Simulation summary

r2SCAN+rVV10 run on Cd3In2Br8 [C2/m] finished: electron mass (at 30° from [101]) = 0.35 m_e, electron mass (along b) = 0.55 m_e, electron mass (at 13° from [10−1]) = 1.0 m_e
r2SCAN+U run on AgCoRuF6 [P-31c] finished: electron mass (in the ab plane) = 12 m_e